At the LDA level, layered hexagonal AlN alloyed with Mg and Hf (16.7% and 16.7% of the cation sublattice, respectively), flat layers imposed (in-plane lattice fixed to that of wurtzite (0001) at +2% biaxial strain, one Al32Mg8Hf8N48 special quasirandom structure) (remark: not checked against measurements) shows a total energy relative to the wurtzite-structure film of 101.5 meV per formula unit.